When the (100) surface of La5IrGa2 (Pbam) (7.9 Å film) is calculated with r2SCAN meta-GGA, the E_vac − E_F is 2.46 eV. When a (010) slab of Ba4Sr3Ca2 (C2/m, no. 12) (6.7 Å slab) is calculated with HSE06 hybrid DFT (remark: doubtful: it includes the strain energy of another functional's geometry), the surface energy is 0.33 J/m². When the (11-20) surface of Ga4BAs3Sb2 (R3m) (4.0 Å film) is calculated with HISS, the calculated direct gap E_g,dir is 2.392 eV. When Au substituting for Ag in HfZrAg (P4/nmm) (1 in 8) is calculated with r2SCAN meta-GGA, the substitution energy E_sub is -0.76 eV. We ran GFN1-xTB (tight binding) on Sn4SiGe3 (P3m1) and found that its mean atomic volume is 28.1 Å³/atom. When an Al-for-Mg substitution (AlMg) in BaMg2Si2 (I4/mmm, no. 139) (1 of 10 replaced) is calculated with OFR2, the N(E) within ~0.4 eV of E_F is 0.322 states/eV per atom. When a Ga-for-Al substitution (GaAl) (4-fold site) in CaAgAl6 (P4/mmm, no. 123) (1 of 24 replaced) is calculated with DFT-LDA (remark: doubtful: it includes the strain energy of another functional's geometry), the substitution energy E_sub is 0.01 eV. When a (010) slab of CaPdGe (P2_1/c, no. 14) (5.7 Å slab) is calculated with HSE06 hybrid DFT, the N(E) within ~0.2 eV of E_F is 0.390 states/eV per atom. We ran optB88-vdW on a (110) slab of Ti3RuPd4 (P4/mmm, no. 123) (11.2 Å slab) (remark: doubtful: it includes the strain energy of another functional's geometry) and found that its surface energy is 1.87 J/m². We ran r2SCAN+rVV10 on an Ir-for-Pt substitution (IrPt) in SrPt2Cd4 (P4_2/mnm, no. 136) (1 of 8 replaced) (remark: doubtful: it includes the strain energy of another functional's geometry) and found that its substitution energy E_sub is 1.44 eV. When a P-for-O substitution (PO) in NaPt3O4 (Pm-3n, no. 223) (1 of 16 replaced) is calculated with MACE-MPA-0 (machine-learned potential), the substitution energy E_sub is 1.34 eV. When NbW2S3Se3 (P3m1, no. 156) is calculated with r2SCAN+rVV10, the N(E) within ~0.4 eV of E_F is 0.255 states/eV per atom.